[DFT (LDA)] orthorhombic intermetallic Ba3Y (Pmm2): calculated band gap = 0.00 eV
[WC] trigonal Cs3F2I (P-3m1): energy of formation = -2.28 eV/atom
[DFT-r2SCAN] tetragonal sodium lanthanum vanadium oxide NaLaVO4 (P4/nmm), -0.75% uniaxial strain along [001] (remark: not the ground state): volume = 12.8 Å³/atom
[MS2] tetragonal strontium silver selenide SrAg2Se2 (I4/mmm): volume = 23.0 Å³/atom
[DFT-PBEsol] rhombohedral AlGa3BAs5 (R3m): energy of formation = -0.15 eV/atom
[DFT (LDA)] Cu2HgSiS4 (I-42m): bulk modulus = 94 GPa
[DFT-PBEsol] monoclinic Cd8S6TeSe (Pm): volume = 26.2 Å³/atom
[DFT (LDA)] tetragonal intermetallic Au2AgZn (P4/mmm): energy of formation = -0.15 eV/atom